Computed values

We ran PBEsol on CuFeAs2O6 (#146) and found that its net magnetic moment μ is 0.3 Bohr magnetons per atom.
When Ni5Ir (#38) is calculated with HSE06, the net magnetic moment μ is 0.9 Bohr magnetons per atom.
We ran PBEsol on a Cr2CoSe4(001) slab (#12) (d_slab = 10.9 Å) (remark: doubtful: the cells may differ in a second way, such as a distortion that only some of them made, so their differences needn't come from the stated change) and found that its net magnetic moment μ is 0.5 Bohr magnetons per atom.
When a Cu6Pt2Mn(100) slab (#12) (d_slab = 15.8 Å) is calculated with PBEsol (remark: not the ground state), the net magnetic moment μ is 0.4 Bohr magnetons per atom.
We ran r2SCAN on MnNi (#10) (remark: doubtful: it relaxed to a cell whose proportions differ from the given one's by over 8%) and found that its net magnetic moment μ is 2.2 Bohr magnetons per atom.
We ran r2SCAN on FeV3Sc4O12 (#2) and found that its net magnetic moment μ is 0.5 Bohr magnetons per atom.
When the (001) surface of Ti4SnTe8 (F-43m) (11.2 Å film) is calculated with PBEsol, the net magnetic moment μ is 0.2 Bohr magnetons per atom.
When Fe3MnGd4Si4 (#121) is calculated with PBEsol, the net magnetic moment μ is 2.5 Bohr magnetons per atom.
We ran r2SCAN on VTmO4 (#141) and found that its net magnetic moment μ is 0.3 Bohr magnetons per atom.
We ran optB88-vdW on a sheet of AgP2VS6 (P2/c) (1 layer) (remark: not the ground state) and found that its net magnetic moment μ is 0.2 Bohr magnetons per atom.
We ran PBEsol on CoNdSi3 (#107) and found that its net magnetic moment μ is 0.6 Bohr magnetons per atom.
When ZnPrSbO (#129) is calculated with HISS, the net magnetic moment μ is 0.5 Bohr magnetons per atom.
We ran HSE12s on Fe9Ge (#12) and found that its net magnetic moment μ is 2.6 Bohr magnetons per atom.
When CoPd4Ni3 (P3m1) is calculated with HSE06, the net magnetic moment μ is 0.8 Bohr magnetons per atom.
When FeMn3B2C2 (#6) is calculated with r²SCAN+rVV10, the net magnetic moment μ is 1.4 Bohr magnetons per atom.
When a (0001) film of Mn2Ga2Si (about 10 Å thick (on the ordered crystal's own axes), with Al for the outermost Ga) is calculated with PBEsol, the net magnetic moment μ is 0.7 Bohr magnetons per atom.